Compound  System  Functional  Remark  Thermochemical onset at 0 K [eV]
gas-phase dissociative ionization e⁻ + InMeF(dmp) → InMe(dmp) + F⁺ + 2 e⁻  dmp: 3-dimethylaminopropyl  r²SCAN-D4//ωB97X-D3(BJ)  not checked against measurements  22.93